Simulation summary

## clean (111) surface of rhodium, C atom (in C4MoO4; bonded to O and Mo, and to Rh of the surface) of reacted Mo(CO)6 (split into C4MoO4 (on Rh) and 2 × CO (on Rh)), coverage = 1.01/nm2
RPBE ΔSCF on r²SCAN+rVV10 geometries results
remark: not checked against measurements; other products may be lower
core-level C 1s binding-energy shift (relative to C bonded to O and Mo in gaseous hexacarbonylmolybdenum, after adding the adsorbate-free surface's work function): -3.07 eV

## the reaction Al(acac)Cl* → AlCl* + acac* on IrAl(110), acac: acetylacetonate
non-spin-polarized r²SCAN+rVV10//rev-vdW-DF2 in VASP results
remark: the same calculation in rev-vdW-DF2 missed its lab check; these minima needn't be the lowest
forward barrier from the local minimum just before the transition state: 0.781 eV
reverse barrier from the local minimum just after the transition state: 0.100 eV

## amorphous InGaZnO4 of low density (4.75 g/cm³), Zn atom (neighbours O at 1.93, 1.94 and 2.02 Å; H at 1.78 and 1.80 Å; nearest metal Zn at 2.83 Å; 1.78 Å from the defect) at an O vacancy holding two H (charge +1; as two H on metals; the missing O was bonded to 1 In and 3 Zn; nearest metals Zn at 1.8 Å, In at 2.0 Å, Zn at 2.1 Å, Zn at 3.0 Å and Zn at 3.1 Å)
HSE06 on r²SCAN geometries results
remark: a learned potential made the glass; the structure isn't a minimum in HSE06; this form is never the stable one in HSE06
net s spin on the atom (in its PAW sphere): -0.010 electrons
net p spin on the atom (in its PAW sphere): 0.001 electrons
net d spin on the atom (in its PAW sphere): 0.065 electrons

## a-SiO2 with a surface OH coverage of 4.1 per nm², reaction MoF6 → MoF5* + F* at a full inhibitor layer of acetic acid (bound by AcOH + OH* → C2H3O2* + H2O; 3.4 per nm²), less one molecule per cell,, A = 1.45 nm² per cell
HSE06-D3(BJ)//r²SCAN+rVV10 results
remark: not checked against measurements; an unconfirmed saddle; one patch of a glass that a learned potential made; the slab has a lower form
transition-state energy (relative to the separated reactants): 1.01 eV
activation barrier (from the adsorbed state): 1.25 eV

## AlN(0001) with 0.75 F per top-layer Al atom, surface Al atom (bonded to F and 3 N; 1.7 Å below the adsorbate-free surface's top heavy atom; one of 2 alike) beside intact adsorbed HfCl4, coverage = 1.00/nm2
HSE06 ΔSCF on r²SCAN+rVV10 geometries results
remark: its lab check passed, but had no case like this; the slab has an unscreened polarization field; the slab's own field lowers the top's lines by roughly 0.55 eV against the substrate's; a bond of the surface opens
core-level Al 2p3/2 binding-energy shift (relative to the substrate's own line): -0.30 eV

## near-interfacial V_O defect with one N atom added, a-HfO2 on a-In3GaZn2O8, in the amorphous In3GaZn2O8, 6.4 Å away from interface 1
HSE results
remark: one site in one model; this method missed its lab check
isotropic N-14 hyperfine coupling of the atom with the most spin (charge state +2): 34.6 MHz

## β-silicon carbide, Cl-for-C substitution, q = +1, defect density 1×10²⁰ cm⁻³, without phonon-carrier scattering
HSE06 (partly with r²SCAN force constants) + T-matrix and Boltzmann transport results
remark: the same calculation in r2SCAN missed its lab check on dopants that give free carriers; the defect's scattering is probably a little low; may not be converged in the phonon mesh; from a small supercell, whose images affect the defect strongly
reduction of the lattice thermal conductivity at 300 K: 55 %
added thermal resistivity at 300 K: 2.2 m K/kW

## amorphous 3:1:2 indium-gallium-zinc oxide, Zn atom (bonded to 5 O; 3.40 Å from the defect) at an O vacancy holding two H (charge 0; as two H on metals; the missing O was bonded to 2 In and 1 Ga; nearest metals In at 1.8 Å, Ga at 2.1 Å, In at 2.4 Å, Ga at 3.1 Å and Zn at 3.4 Å)
r²SCAN results
remark: not checked against measurements; a learned potential made the glass; includes a lasting rearrangement of the glass; with the core hole its sign may differ
initial-state Zn 1s binding-energy shift (relative to its element's mean in the defect-free film): -0.17 eV
initial-state Zn 1s binding-energy shift (relative to the same atom without the defect): -0.06 eV